DFT results

Task: estimate the r2SCAN+rVV10 result for wurtzite Al0.67Sc0.33N with La on 8.33% of the cation sites ((0001) film at -1% biaxial strain, one quasi-random Al28Sc16La4N48 cell) (remark: this method missed its lab check).
Answer: electromechanical coupling coefficient k_t² 13.7 %

Task: estimate the rev-vdW-DF2//r2SCAN+rVV10 result for the etch step *ReF + *F → ReF2(g) (the Re is an adatom, and takes F from the terrace) on Re(0001) with 1.0 F per nm² on its terrace (1.05 nm² cell) (remark: not checked against measurements; the open-shell product is less sure).
Answer: ΔE_r for forming the separated products 5.77 eV and product desorption energy 5.90 eV